First-principles data

the reaction Ru(PhEt)(chd)* + O* → Ru(PhEt)* + cyclo[CH(O)CH2CH2CHCHCH]* on Ru(0001) precovered with 7.5 O per nm² (1.59 nm² cell, PhEt: ethylbenzene, chd: 1,3-cyclohexadiene) was studied in r²SCAN+rVV10//rev-vdW-DF2 (remark: the same calculation in rev-vdW-DF2 missed its lab check on clean surfaces' barriers; the clean surface's value is doubtful; only an estimate, as no saddle converged; the clean surface's cell may differ in width; it binds differently on the clean surface), where its energy of the transition state less that on the clean surface, both relative to the gas equals 2.51 eV.
An O atom (bonded to 3 In and 1 Ga at 1.87 to 2.20 Å) in a-InGaZnO4 (cooling rate 270 K/ps) (no defects, quench #4) was studied in HSE06 on r²SCAN geometries (remark: such values missed their lab check; a learned potential made the glass), where its quadrupole coupling C_Q of ¹⁷O equals -1.66 MHz.